Ru-Co-Ni-Al compound Ru2CoNi2Al3 (R3m), neutral point defect Co_Ru (8-fold site), supercell size: 32 atoms, reference: pure elements
functional: HSE06
remark: doubtful: it includes the strain energy of another functional's geometry
energy of formation: 0.01 eV

Ca-In-Sn compound CaIn6Sn (P4/mmm), neutral point defect V_Ca, supercell size: 32 atoms, reference: pure elements
functional: PBEsol
energy of formation: 1.84 eV